DFT results

formula; space group; case; method; remark; result
tetragonal CrAu4; No. 87; -; r2SCAN-L; -; magnetization M 0.80 Bohr magnetons per atom
tetragonal ScAu4Zn3; No. 123; -; DFT (r2SCAN); -; "a-axis lattice constant 4.512 angstrom; cell length c 6.516 angstrom"
monoclinic NaAlP2Se6; No. 5; -; DFT (LDA); doubtful: it includes the strain energy of another functional's geometry; ΔEf -0.48 eV atom⁻¹
orthorhombic BaPdCl4; No. 60; Ga incorporated on the Pd sublattice, 1 in 4; DFT (r2SCAN); -; "a-axis lattice constant 6.949 angstrom; cell length b 12.81 angstrom; cell length c 7.421 angstrom; doped-site bond distance d_avg, averaged over the 4 nearest neighbours 2.270 angstrom; volume change per atom 0.065 %"